Calculated properties

We ran WC on Cr1 Ni9 Sc2 [P4/mmm] and found that its magnetic moment is 0.08 μB per atom.
When C₆H₉AlF₃NO [P2₁/c] is calculated with RS-DDH, the calculated smallest direct gap is 6.727 eV.
When Bi1 S3 Sc1 [R3c] (+2% biaxial strain parallel to (0001), zero out-of-plane strain) is calculated with DFT (PBEsol) (remark: doubtful: two programs disagree under PBEsol), the hole mass (harmonic mean over directions) is 0.987 m_e.
We ran EAM (force field) on Ag1 Cu3 Ni2 [P4/mmm] (remark: doubtful: it relaxed to a cell whose proportions differ from the given one's by over 8%) and found that its volume is 12.7 Å³ per atom.
We ran r2SCAN meta-GGA on Au6 Pd1 Ti1 [C2/m] (+1% strain applied along the [100] axis) and found that its longest distance from Ti to its first shell of neighbours is 2.898 Å and its mean transverse strain is -0.426 %.
When Hf1 S12 Se4 Ta1 W6 [Imm2] (at p = 1 GPa) is calculated with rVV10, the density of states within about 0.4 eV of the Fermi level is 0.206 states/eV per atom.
We ran HSEsol on B3 C1 Co2 Gd2 [P1] (at p = 3 GPa) and found that its magnetic moment is 2.03 μB per atom.
When Ba1 Cu2 S4 Ti1 [I222] (at p = 1.5 GPa) is calculated with GW (G0W0 from HSE06), the calculated band gap is 1.81 eV.
When C₆H₈O₄ [P1] (under biaxial strain of +1.2% in the (010) plane) is calculated with rVV10, the energy relative to the unstrained cell is 0.211 meV/atom and the mean in-plane stress, positive in tension is 0.365 GPa.
When Cr3 Se4 [P-1] (under biaxial strain of +3% in the (001) plane) is calculated with TM, the density of states within about 0.4 eV of the Fermi level is 0.443 states/eV per atom and the largest spin moment on one atom is 3.027 μB. In experiments on unstrained Cr3 Se4 (C2/m), the ordered moment is 3 μB (for Cr, 4.2 K, Cr II site).
When Cu1 Mg1 Ru1 Zn1 [Pmmm] (under biaxial strain of +1.2% in the (001) plane) is calculated with r2SCAN meta-GGA, the calculated band gap is 0.00 eV.
When SnBr2O3S2 [P3121] is calculated with HSE06+D3(BJ), the calculated band gap is 1.54 eV.
We ran DFT-LDA on O7 P2 Pb2 [C2/m] (remark: doubtful: it includes the strain energy of another functional's geometry) and found that its formation energy is -2.15 eV per atom.
When Al3 Ba2 Ga1 O8 [P3] is calculated with revTPSS (remark: doubtful: it includes the strain energy of another functional's geometry), the formation energy is -2.86 eV per atom.
When Co1 Ni1 Rh1 V1 [Pmmm] (lattice fixed to that of VRhCoPt) is calculated with PBEsol+SOC (remark: doubtful), the density of states within about 0.2 eV of the Fermi level is 0.732 states/eV per atom, the largest spin moment on one atom is 1.069 μB and the largest orbital moment on one atom, in size is 0.065 μB.
We ran MS-PBEl on HfNb2WO10 [P4] (at 10 GPa) and found that its electron effective mass is 1.67 electron masses.
When Tl2GeClBr3 [Immm] is calculated with DFT (PBEsol) (remark: without LO-TO splitting), the highest zone-center phonon is 129 cm⁻¹.
When Cr5Ge [Cmmm] is calculated with SevenNet-l3i5 (machine-learned potential), the lowest optical phonon at the zone centre (negative if imaginary) is 122.6 cm⁻¹.
We ran r2SCAN meta-GGA on Ge1 In2 O6 Zn1 [P-6m2] and found that its formation energy is -1.67 eV per atom.
When Pt2 Se3 [R-3m] is calculated with rev-vdW-DF2, the volume is 20.2 Å³ per atom.
When C₁₃H₁₀N₄Te₅ [C2] (under biaxial strain of -0.75% in the (010) plane) is calculated with HSE06+D3, the volume is 15.1 Å³ per atom.
We ran SCAN on Tl2SeCl4Br2 [I4/mmm] (-1.5% biaxial strain in the (001) plane) and found that its calculated smallest direct gap is 2.763 eV.
We ran optB86b-vdW on Ir4ZnGa3 [R-3m] and found that its density of states within about 0.2 eV of the Fermi level is 0.168 states/eV per atom.
We ran AM05 on Hg3Zn2Se2Te3 [Imm2] (on the lattice of Cd3Zn2Se2Te3) and found that its calculated band gap is 0.00 eV.
When Bi1 Te1 U1 [P4/nmm] (under biaxial strain of +1% in the (001) plane) is calculated with PET-OMat-S (machine-learned potential), the energy relative to the unstrained cell is 2.294 meV/atom and the mean in-plane stress, positive in tension is 1.175 GPa.
When B4 Nb3 [Immm] is calculated with DFT (PBEsol), the bulk modulus is 289 GPa.
We ran PET-OMat-S (machine-learned potential) on Co4 Ga2 Mn1 V1 [R3m] (R3m atomic arrangement with 75% mixed pairs) and found that its bulk modulus is 175 GPa.
We ran HSE06 hybrid DFT on Al1 Ca1 S1 Sb1 [R3m] and found that its calculated band gap is 2.06 eV.
We ran r2SCAN meta-GGA on Sc2HfZr2Co2 [P1] (-1% uniaxial strain along [100]) and found that its longest distance from Zr to its first shell of neighbours is 2.803 Å and its mean transverse strain is 0.332 %.
We ran r2SCAN meta-GGA on Rh4PdNi [Amm2] (on the lattice of Co4PdNi) and found that its mean distance to the nearest neighbour is 2.498 Å and its mean distance from the Rh site to its 12 nearest neighbours is 2.537 Å.
When O9 Pb3 Sn1 Ti2 [Cm] (-4.5% strain applied along the [001] axis) is calculated with r2SCAN meta-GGA, the longest distance from Sn to its first shell of neighbours is 2.121 Å and the mean transverse strain is 1.084 %.
When ordered GeS₀.₇₅Te₀.₂₅ [Amm2] is calculated with DFT (PBEsol), the volume is 21.2 Å³ per atom.